Relaxed structures from a DFT study of a neutral Te atom on Si's site in clean Si(001)-2×1, with its top layer of Ge

They can include metastable forms and reference structures, such as a clean host or a free molecule. Learned potentials proposed many of the starting structures, and made any amorphous part.

A slab (Ge16H32Si207Te), relaxed in r2SCAN+rVV10 with the first 64 atoms held:
256
Lattice="15.3748 0 0 0 15.3748 0 0 0 32.5" pbc="T T F"
H 1.133 1.922 6
H 2.711 1.922 6
H 4.977 1.922 6
H 6.554 1.922 6
H 8.82 1.922 6
H 10.398 1.922 6
H 12.664 1.922 6
H 14.242 1.922 6
H 1.133 5.766 6
H 2.711 5.766 6
H 4.977 5.766 6
H 6.554 5.766 6
H 8.82 5.766 6
H 10.398 5.766 6
H 12.664 5.766 6
H 14.242 5.766 6
H 1.133 9.609 6
H 2.711 9.609 6
H 4.977 9.609 6
H 6.554 9.609 6
H 8.82 9.609 6
H 10.398 9.609 6
H 12.664 9.609 6
H 14.242 9.609 6
H 1.133 13.453 6
H 2.711 13.453 6
H 4.977 13.453 6
H 6.554 13.453 6
H 8.82 13.453 6
H 10.398 13.453 6
H 12.664 13.453 6
H 14.242 13.453 6
Si 0 1.922 6.968
Si 3.844 1.922 6.968
Si 7.687 1.922 6.968
Si 11.531 1.922 6.968
Si 0 5.766 6.968
Si 3.844 5.766 6.968
Si 7.687 5.766 6.968
Si 11.531 5.766 6.968
Si 0 9.609 6.968
Si 3.844 9.609 6.968
Si 7.687 9.609 6.968
Si 11.531 9.609 6.968
Si 0 13.453 6.968
Si 3.844 13.453 6.968
Si 7.687 13.453 6.968
Si 11.531 13.453 6.968
Si 0 0 8.327
Si 3.844 0 8.327
Si 7.687 0 8.327
Si 11.531 0 8.327
Si 0 3.844 8.327
Si 3.844 3.844 8.327
Si 7.687 3.844 8.327
Si 11.531 3.844 8.327
Si 0 7.687 8.327
Si 3.844 7.687 8.327
Si 7.687 7.687 8.327
Si 11.531 7.687 8.327
Si 0 11.531 8.327
Si 3.844 11.531 8.327
Si 7.687 11.531 8.327
Si 11.531 11.531 8.327
Si 1.922 0.001 9.68
Si 5.765 0 9.687
Si 9.609 0 9.681
Si 13.453 0 9.687
Si 1.922 3.844 9.681
Si 5.765 3.844 9.687
Si 9.609 3.843 9.682
Si 13.453 3.844 9.688
Si 1.922 7.687 9.681
Si 5.765 7.688 9.688
Si 9.609 7.688 9.682
Si 13.453 7.687 9.687
Si 1.922 11.53 9.68
Si 5.765 11.531 9.687
Si 9.609 11.531 9.681
Si 13.453 11.531 9.687
Si 1.922 1.922 11.037
Si 5.765 1.922 11.048
Si 9.609 1.922 11.038
Si 13.454 1.922 11.048
Si 1.922 5.766 11.036
Si 5.764 5.766 11.048
Si 9.609 5.766 11.037
Si 13.454 5.766 11.048
Si 1.922 9.609 11.037
Si 5.764 9.609 11.048
Si 9.609 9.609 11.038
Si 13.454 9.609 11.048
Si 1.922 13.453 11.033
Si 5.764 13.453 11.049
Si 9.609 13.453 11.037
Si 13.454 13.453 11.049
Si 0.008 1.922 12.402
Si 3.836 1.922 12.402
Si 7.693 1.92 12.401
Si 11.526 1.921 12.401
Si 0.008 5.765 12.402
Si 3.836 5.766 12.402
Si 7.693 5.765 12.401
Si 11.525 5.766 12.401
Si 0.007 9.609 12.402
Si 3.836 9.61 12.402
Si 7.693 9.61 12.401
Si 11.525 9.611 12.401
Si 0.01 13.452 12.4
Si 3.834 13.454 12.4
Si 7.693 13.453 12.401
Si 11.525 13.453 12.401
Si 3.828 -0.001 13.761
Si 7.693 -0.001 13.761
Si 11.52 -0.001 13.761
Si 0.016 3.844 13.761
Si 3.833 3.844 13.761
Si 7.699 3.843 13.759
Si 11.527 3.843 13.76
Si 0.01 7.687 13.761
Si 3.828 7.687 13.761
Si 7.691 7.688 13.76
Si 11.52 7.688 13.759
Si 0.015 11.532 13.761
Si 3.83 11.533 13.759
Si 7.698 11.532 13.761
Si 11.525 11.532 13.761
Si 0.014 15.373 13.759
Si 1.92 0.001 15.147
Si 1.925 3.844 15.146
Si 5.767 3.842 15.097
Si 9.613 3.84 15.136
Si 13.46 3.842 15.099
Si 1.919 7.687 15.146
Si 5.759 7.689 15.099
Si 9.605 7.691 15.136
Si 13.452 7.689 15.096
Si 1.924 11.53 15.147
Si 5.762 11.537 15.093
Si 9.612 11.534 15.139
Si 13.46 11.536 15.098
Si 5.759 15.369 15.098
Si 9.606 15.372 15.139
Si 13.456 15.368 15.092
Si 5.757 1.918 16.444
Si 13.469 1.913 16.44
Si 5.757 5.763 16.447
Si 13.461 5.768 16.447
Si 5.75 9.618 16.441
Si 13.461 9.613 16.444
Si 1.924 1.924 16.517
Si 9.612 1.92 16.505
Si 1.922 5.766 16.516
Si 9.609 5.766 16.497
Si 1.92 9.607 16.517
Si 9.606 9.611 16.505
Si 1.922 13.453 16.514
Si 5.762 13.451 16.454
Si 9.609 13.453 16.512
Si 13.456 13.455 16.454
Si 3.877 1.921 17.849
Si 7.652 1.905 17.826
Si 11.577 1.897 17.819
Si 15.346 1.922 17.848
Si 3.874 5.765 17.848
Si 7.657 5.763 17.824
Si 11.561 5.768 17.824
Si 15.344 5.766 17.848
Si 3.872 9.609 17.849
Si 7.642 9.634 17.82
Si 11.567 9.626 17.826
Si 15.341 9.61 17.848
Si 7.655 13.449 17.84
Si 3.873 13.45 17.846
Si 11.563 13.457 17.84
Si 15.346 13.456 17.846
Si 15.343 0.001 19.21
Si 3.88 3.845 19.211
Si 7.589 3.835 19.177
Si 11.615 3.83 19.157
Si 15.309 3.846 19.21
Si 3.909 7.685 19.21
Si 7.604 7.7 19.158
Si 11.63 7.696 19.177
Si 15.338 7.686 19.211
Si 3.875 11.53 19.21
Si 7.624 11.534 19.211
Si 11.561 11.538 19.199
Si 15.308 11.534 19.205
Si 3.91 15.372 19.205
Si 7.658 15.368 19.2
Si 11.595 15.372 19.21
Si 9.609 3.649 20.321
Si 9.61 7.882 20.322
Si 1.945 0.001 20.469
Si 1.903 3.842 20.47
Si 1.94 7.689 20.47
Si 1.898 11.531 20.469
Si 9.595 11.538 20.47
Si 9.624 15.367 20.47
Si 13.473 0.005 20.664
Si 5.746 3.839 20.68
Si 13.433 3.84 20.674
Si 5.785 7.691 20.675
Si 13.472 7.693 20.68
Si 5.745 11.527 20.664
Si 13.427 11.535 20.652
Si 5.792 15.371 20.652
Si 1.926 1.922 21.813
Si 9.633 1.884 21.846
Si 1.921 5.766 21.807
Te 9.607 5.765 21.793
Si 1.917 9.61 21.813
Si 9.584 9.647 21.846
Si 1.922 13.453 21.81
Si 9.609 13.452 21.817
Si 13.445 13.453 22.05
Si 5.784 1.908 22.056
Si 13.437 1.921 22.068
Si 5.778 5.767 22.073
Si 13.438 5.764 22.072
Si 5.781 9.611 22.068
Si 13.434 9.624 22.055
Si 5.774 13.453 22.05
Si 3.775 1.79 23.311
Si 11.438 1.862 23.338
Si 0.078 2.054 23.31
Si 7.78 2.058 23.324
Si 0.082 5.636 23.312
Si 3.76 5.895 23.312
Si 3.765 9.477 23.31
Si 11.437 9.475 23.323
Si 0.068 9.741 23.31
Si 7.779 9.67 23.338
Si 0.075 13.326 23.308
Si 7.77 13.323 23.322
Si 3.768 13.58 23.308
Si 11.449 13.583 23.322
Si 7.657 5.663 23.555
Si 11.558 5.87 23.552
Ge 0.937 0.001 24.119
Ge 2.912 3.839 24.125
Ge 0.931 7.693 24.124
Ge 2.906 11.53 24.119
Ge 10.568 11.536 24.115
Ge 8.65 15.372 24.114
Ge 10.741 3.833 24.502
Ge 8.475 7.7 24.503
Ge 11.015 0.02 24.9
Ge 0.531 3.843 24.925
Ge 3.311 7.689 24.926
Ge 0.527 11.534 24.92
Ge 8.202 11.512 24.901
Ge 3.316 15.372 24.92
Ge 8.224 3.795 24.996
Ge 10.991 7.738 24.996

A slab (Ge16H32Si207Te), relaxed in r2SCAN+rVV10 with the first 64 atoms held:
256
Lattice="15.3748 0 0 0 15.3748 0 0 0 32.5" pbc="T T F"
H 1.133 1.922 6
H 2.711 1.922 6
H 4.977 1.922 6
H 6.554 1.922 6
H 8.82 1.922 6
H 10.398 1.922 6
H 12.664 1.922 6
H 14.242 1.922 6
H 1.133 5.766 6
H 2.711 5.766 6
H 4.977 5.766 6
H 6.554 5.766 6
H 8.82 5.766 6
H 10.398 5.766 6
H 12.664 5.766 6
H 14.242 5.766 6
H 1.133 9.609 6
H 2.711 9.609 6
H 4.977 9.609 6
H 6.554 9.609 6
H 8.82 9.609 6
H 10.398 9.609 6
H 12.664 9.609 6
H 14.242 9.609 6
H 1.133 13.453 6
H 2.711 13.453 6
H 4.977 13.453 6
H 6.554 13.453 6
H 8.82 13.453 6
H 10.398 13.453 6
H 12.664 13.453 6
H 14.242 13.453 6
Si 0 1.922 6.968
Si 3.844 1.922 6.968
Si 7.687 1.922 6.968
Si 11.531 1.922 6.968
Si 0 5.766 6.968
Si 3.844 5.766 6.968
Si 7.687 5.766 6.968
Si 11.531 5.766 6.968
Si 0 9.609 6.968
Si 3.844 9.609 6.968
Si 7.687 9.609 6.968
Si 11.531 9.609 6.968
Si 0 13.453 6.968
Si 3.844 13.453 6.968
Si 7.687 13.453 6.968
Si 11.531 13.453 6.968
Si 0 0 8.327
Si 3.844 0 8.327
Si 7.687 0 8.327
Si 11.531 0 8.327
Si 0 3.844 8.327
Si 3.844 3.844 8.327
Si 7.687 3.844 8.327
Si 11.531 3.844 8.327
Si 0 7.687 8.327
Si 3.844 7.687 8.327
Si 7.687 7.687 8.327
Si 11.531 7.687 8.327
Si 0 11.531 8.327
Si 3.844 11.531 8.327
Si 7.687 11.531 8.327
Si 11.531 11.531 8.327
Si 1.922 0 9.682
Si 5.765 0 9.686
Si 9.609 0 9.682
Si 13.453 0 9.685
Si 1.922 3.843 9.682
Si 5.766 3.843 9.687
Si 9.609 3.843 9.682
Si 13.453 3.843 9.687
Si 1.922 7.687 9.682
Si 5.766 7.687 9.687
Si 9.609 7.687 9.682
Si 13.453 7.687 9.687
Si 1.922 11.532 9.682
Si 5.766 11.532 9.687
Si 9.609 11.532 9.682
Si 13.453 11.532 9.687
Si 1.921 1.921 11.038
Si 5.766 1.921 11.048
Si 9.61 1.921 11.038
Si 13.453 1.92 11.047
Si 1.92 5.765 11.038
Si 5.766 5.765 11.047
Si 9.611 5.765 11.038
Si 13.453 5.766 11.048
Si 1.92 9.61 11.037
Si 5.766 9.61 11.047
Si 9.611 9.61 11.037
Si 13.453 9.609 11.048
Si 1.921 13.454 11.039
Si 5.766 13.454 11.048
Si 9.61 13.453 11.039
Si 13.453 13.455 11.047
Si 0.004 1.919 12.401
Si 3.838 1.92 12.401
Si 7.694 1.919 12.401
Si 11.527 1.92 12.402
Si 0.005 5.765 12.403
Si 3.837 5.763 12.4
Si 7.694 5.763 12.4
Si 11.526 5.765 12.403
Si 0.005 9.61 12.402
Si 3.837 9.611 12.4
Si 7.694 9.611 12.4
Si 11.526 9.61 12.403
Si 0.004 13.456 12.402
Si 3.838 13.455 12.401
Si 7.694 13.455 12.402
Si 11.527 13.455 12.402
Si 0.01 0 13.765
Si 3.836 0 13.764
Si 7.699 0 13.764
Si 11.525 0 13.764
Si 0.002 3.84 13.758
Si 3.831 3.842 13.759
Si 7.697 3.842 13.759
Si 11.525 3.841 13.76
Si 0.008 7.688 13.761
Si 3.833 7.688 13.755
Si 7.703 7.687 13.756
Si 11.528 7.687 13.761
Si 0.002 11.534 13.758
Si 3.831 11.533 13.759
Si 7.697 11.533 13.759
Si 11.526 11.533 13.76
Si 1.925 0.001 15.143
Si 5.768 0 15.103
Si 9.612 0 15.143
Si 13.454 0 15.106
Si 1.915 3.833 15.133
Si 5.764 3.833 15.097
Si 9.61 3.833 15.135
Si 13.452 3.841 15.107
Si 1.924 7.688 15.137
Si 5.768 7.687 15.089
Si 9.613 7.687 15.138
Si 13.455 7.687 15.107
Si 1.915 11.543 15.133
Si 5.764 11.541 15.097
Si 9.611 11.541 15.134
Si 13.452 11.533 15.107
Si 5.767 5.765 16.436
Si 5.768 9.61 16.435
Si 1.919 1.92 16.514
Si 5.765 1.919 16.46
Si 9.612 1.92 16.515
Si 13.452 1.92 16.459
Si 1.902 5.758 16.494
Si 9.63 5.758 16.496
Si 13.455 5.764 16.457
Si 1.903 9.618 16.495
Si 9.63 9.616 16.497
Si 13.455 9.61 16.457
Si 1.919 13.455 16.512
Si 5.765 13.456 16.459
Si 9.612 13.455 16.513
Si 13.452 13.454 16.459
Si 3.872 1.917 17.845
Si 7.659 1.911 17.844
Si 11.56 1.922 17.849
Si 15.344 1.917 17.846
Si 3.867 5.716 17.807
Si 7.666 5.717 17.811
Si 11.565 5.757 17.85
Si 3.868 9.663 17.807
Si 7.665 9.657 17.812
Si 3.871 13.461 17.842
Si 7.66 13.462 17.843
Si 11.559 13.453 17.847
Si 15.345 13.456 17.845
Si 15.345 5.763 17.851
Si 11.566 9.617 17.851
Si 15.345 9.61 17.851
Si 3.675 7.689 19.044
Si 7.832 7.687 19.068
Si 3.867 0.001 19.211
Si 7.632 -0.001 19.22
Si 11.557 -0.001 19.205
Si 15.316 -0.001 19.212
Si 3.889 3.832 19.22
Si 7.674 3.827 19.212
Si 11.591 3.84 19.216
Si 15.34 3.838 19.202
Si 11.584 7.686 19.195
Si 15.311 7.686 19.212
Si 3.889 11.548 19.219
Si 7.674 11.547 19.211
Si 11.592 11.536 19.215
Si 15.34 11.535 19.201
Si 1.924 3.832 20.483
Si 9.63 3.832 20.493
Si 1.877 7.686 20.526
Si 9.654 7.685 20.52
Si 1.925 11.541 20.482
Si 9.63 11.54 20.492
Si 1.902 15.373 20.487
Si 9.598 15.373 20.489
Si 5.792 3.792 20.644
Si 5.791 11.586 20.642
Si 5.74 0.001 20.657
Si 13.477 3.841 20.66
Te 5.739 7.689 20.693
Si 13.436 7.686 20.666
Si 13.477 11.532 20.66
Si 13.428 15.373 20.652
Si 1.916 1.918 21.826
Si 9.607 1.915 21.831
Si 1.935 5.741 21.826
Si 9.618 5.747 21.826
Si 1.937 9.632 21.828
Si 9.619 9.624 21.827
Si 1.916 13.454 21.824
Si 9.607 13.457 21.829
Si 13.45 1.915 22.044
Si 13.458 9.611 22.049
Si 13.451 13.456 22.045
Si 5.764 1.9 22.073
Si 13.459 5.762 22.05
Si 5.762 13.476 22.074
Si 5.796 5.522 22.249
Si 5.798 9.854 22.244
Si 0.07 1.787 23.309
Si 7.772 1.786 23.324
Si 3.753 2.045 23.316
Si 11.455 2.044 23.31
Si 11.458 5.639 23.314
Si 0.09 5.884 23.308
Si 0.089 9.491 23.308
Si 11.457 9.736 23.313
Si 3.753 13.325 23.319
Si 11.454 13.33 23.309
Si 0.07 13.589 23.311
Si 7.771 13.587 23.325
Si 3.729 5.608 23.368
Si 7.83 5.885 23.37
Si 7.831 9.486 23.367
Si 3.729 9.762 23.366
Ge 10.602 0 24.127
Ge 0.912 3.828 24.137
Ge 0.915 11.545 24.134
Ge 2.897 15.373 24.126
Ge 8.645 3.812 24.168
Ge 2.946 7.686 24.17
Ge 10.623 7.688 24.15
Ge 8.644 11.558 24.165
Ge 0.529 0 24.916
Ge 11.02 3.839 24.917
Ge 0.563 7.686 24.901
Ge 11.017 11.537 24.916
Ge 8.235 15.373 24.931
Ge 3.279 3.805 24.959
Ge 8.255 7.685 24.976
Ge 3.279 11.565 24.958

A slab (Ge16H32Si207Te), relaxed in r2SCAN+rVV10 with the first 64 atoms held:
256
Lattice="15.3748 0 0 0 15.3748 0 0 0 32.5" pbc="T T F"
H 1.133 1.922 6
H 2.711 1.922 6
H 4.977 1.922 6
H 6.554 1.922 6
H 8.82 1.922 6
H 10.398 1.922 6
H 12.664 1.922 6
H 14.242 1.922 6
H 1.133 5.766 6
H 2.711 5.766 6
H 4.977 5.766 6
H 6.554 5.766 6
H 8.82 5.766 6
H 10.398 5.766 6
H 12.664 5.766 6
H 14.242 5.766 6
H 1.133 9.609 6
H 2.711 9.609 6
H 4.977 9.609 6
H 6.554 9.609 6
H 8.82 9.609 6
H 10.398 9.609 6
H 12.664 9.609 6
H 14.242 9.609 6
H 1.133 13.453 6
H 2.711 13.453 6
H 4.977 13.453 6
H 6.554 13.453 6
H 8.82 13.453 6
H 10.398 13.453 6
H 12.664 13.453 6
H 14.242 13.453 6
Si 0 1.922 6.968
Si 3.844 1.922 6.968
Si 7.687 1.922 6.968
Si 11.531 1.922 6.968
Si 0 5.766 6.968
Si 3.844 5.766 6.968
Si 7.687 5.766 6.968
Si 11.531 5.766 6.968
Si 0 9.609 6.968
Si 3.844 9.609 6.968
Si 7.687 9.609 6.968
Si 11.531 9.609 6.968
Si 0 13.453 6.968
Si 3.844 13.453 6.968
Si 7.687 13.453 6.968
Si 11.531 13.453 6.968
Si 0 0 8.327
Si 3.844 0 8.327
Si 7.687 0 8.327
Si 11.531 0 8.327
Si 0 3.844 8.327
Si 3.844 3.844 8.327
Si 7.687 3.844 8.327
Si 11.531 3.844 8.327
Si 0 7.687 8.327
Si 3.844 7.687 8.327
Si 7.687 7.687 8.327
Si 11.531 7.687 8.327
Si 0 11.531 8.327
Si 3.844 11.531 8.327
Si 7.687 11.531 8.327
Si 11.531 11.531 8.327
Si 1.922 0 9.682
Si 5.766 0 9.687
Si 9.609 0 9.682
Si 13.453 0 9.686
Si 1.922 3.843 9.682
Si 5.766 3.843 9.687
Si 9.609 3.843 9.681
Si 13.453 3.843 9.687
Si 1.922 7.687 9.682
Si 5.766 7.687 9.687
Si 9.609 7.687 9.681
Si 13.453 7.687 9.687
Si 1.922 11.532 9.682
Si 5.766 11.532 9.687
Si 9.609 11.532 9.681
Si 13.453 11.532 9.687
Si 1.921 1.921 11.038
Si 5.766 1.921 11.048
Si 9.61 1.922 11.038
Si 13.453 1.921 11.047
Si 1.92 5.765 11.037
Si 5.766 5.765 11.047
Si 9.611 5.765 11.037
Si 13.453 5.766 11.048
Si 1.92 9.61 11.037
Si 5.766 9.609 11.047
Si 9.611 9.61 11.037
Si 13.453 9.609 11.048
Si 1.921 13.453 11.038
Si 5.766 13.453 11.048
Si 9.61 13.453 11.038
Si 13.453 13.454 11.047
Si 0.005 1.919 12.402
Si 3.838 1.92 12.401
Si 7.694 1.92 12.401
Si 11.526 1.92 12.401
Si 0.005 5.765 12.402
Si 3.837 5.764 12.4
Si 7.694 5.763 12.4
Si 11.526 5.765 12.402
Si 0.005 9.61 12.402
Si 3.837 9.611 12.4
Si 7.694 9.611 12.4
Si 11.525 9.61 12.402
Si 0.005 13.456 12.402
Si 3.838 13.455 12.401
Si 7.694 13.455 12.402
Si 11.526 13.455 12.401
Si 0.01 0 13.765
Si 3.836 0 13.764
Si 7.7 0 13.764
Si 11.524 0 13.763
Si 0.002 3.841 13.758
Si 3.831 3.843 13.759
Si 7.697 3.842 13.759
Si 11.524 3.842 13.759
Si 0.008 7.687 13.761
Si 3.833 7.688 13.756
Si 7.704 7.687 13.756
Si 11.527 7.688 13.761
Si 0.002 11.533 13.758
Si 3.831 11.533 13.759
Si 7.697 11.532 13.76
Si 11.524 11.533 13.759
Si 1.925 0 15.143
Si 5.768 0 15.103
Si 9.612 0 15.144
Si 13.453 0 15.104
Si 1.915 3.834 15.134
Si 5.763 3.835 15.097
Si 9.611 3.833 15.135
Si 13.451 3.842 15.105
Si 1.924 7.688 15.138
Si 5.769 7.687 15.089
Si 9.614 7.687 15.139
Si 13.455 7.687 15.107
Si 1.915 11.541 15.134
Si 5.763 11.54 15.097
Si 9.611 11.541 15.135
Si 13.451 11.533 15.105
Si 5.767 5.766 16.437
Si 5.767 9.609 16.436
Si 1.919 1.921 16.513
Si 5.766 1.92 16.458
Si 9.612 1.92 16.515
Si 13.45 1.921 16.456
Si 1.903 5.759 16.495
Si 9.631 5.758 16.497
Si 13.455 5.764 16.457
Si 1.903 9.617 16.496
Si 9.631 9.617 16.498
Si 13.455 9.61 16.457
Si 1.919 13.454 16.513
Si 5.766 13.455 16.459
Si 9.612 13.454 16.514
Si 13.45 13.454 16.456
Si 3.872 1.919 17.843
Si 7.658 1.914 17.844
Si 11.56 1.922 17.848
Si 15.342 1.92 17.842
Si 3.868 5.716 17.811
Si 7.666 5.717 17.812
Si 3.868 9.659 17.811
Si 7.665 9.658 17.812
Si 3.872 13.457 17.843
Si 7.659 13.46 17.844
Si 11.56 13.452 17.848
Si 15.342 13.455 17.842
Si 11.566 5.758 17.851
Si 15.344 5.763 17.852
Si 11.567 9.617 17.852
Si 15.344 9.611 17.852
Si 3.676 7.688 19.057
Si 7.831 7.688 19.069
Si 3.868 0 19.207
Si 7.634 0 19.217
Si 11.559 0 19.205
Si 15.31 0 19.204
Si 3.888 3.831 19.221
Si 7.671 3.829 19.216
Si 11.592 3.839 19.216
Si 15.34 3.837 19.203
Si 11.586 7.687 19.198
Si 15.308 7.687 19.212
Si 3.888 11.545 19.221
Si 7.671 11.546 19.216
Si 11.592 11.535 19.217
Si 15.34 11.537 19.202
Si 1.898 0 20.471
Si 9.598 0 20.486
Si 1.923 3.845 20.484
Si 9.631 3.833 20.492
Si 1.869 7.688 20.53
Si 9.653 7.687 20.521
Si 1.923 11.53 20.483
Si 9.63 11.539 20.493
Si 5.787 3.799 20.649
Si 5.787 11.577 20.648
Si 5.742 0 20.653
Si 13.43 -0.001 20.652
Si 13.477 3.843 20.66
Te 5.746 7.687 20.691
Si 13.437 7.687 20.67
Si 13.477 11.53 20.66
Si 1.916 1.918 21.814
Si 9.608 1.915 21.829
Si 1.951 5.746 21.839
Si 9.617 5.749 21.829
Si 1.951 9.629 21.84
Si 9.617 9.625 21.831
Si 1.916 13.457 21.812
Si 9.607 13.459 21.827
Si 13.455 1.917 22.046
Si 13.455 13.457 22.045
Si 5.763 1.899 22.07
Si 13.471 5.762 22.054
Si 13.471 9.612 22.055
Si 5.762 13.475 22.07
Si 5.769 5.523 22.264
Si 5.769 9.851 22.263
Si 0.077 1.792 23.315
Si 7.772 1.786 23.323
Si 11.457 2.043 23.311
Si 3.753 2.051 23.316
Si 11.463 5.644 23.313
Si 0.1 5.905 23.323
Si 0.099 9.467 23.325
Si 11.463 9.732 23.313
Si 3.753 13.324 23.316
Si 11.456 13.334 23.309
Si 0.077 13.58 23.314
Si 7.772 13.586 23.323
Si 3.711 5.682 23.386
Si 7.822 5.882 23.364
Si 7.821 9.489 23.365
Si 3.711 9.693 23.386
Ge 2.892 0 24.12
Ge 10.598 0.001 24.125
Ge 0.942 3.843 24.121
Ge 0.942 11.529 24.12
Ge 8.646 3.814 24.16
Ge 10.623 7.689 24.15
Ge 8.643 11.557 24.161
Ge 3.11 7.688 24.532
Ge 3.307 3.827 24.939
Ge 11.021 3.841 24.913
Ge 0.579 7.686 24.94
Ge 3.308 11.549 24.939
Ge 11.018 11.536 24.911
Ge 0.52 15.373 24.923
Ge 8.23 15.373 24.931
Ge 8.249 7.685 24.97
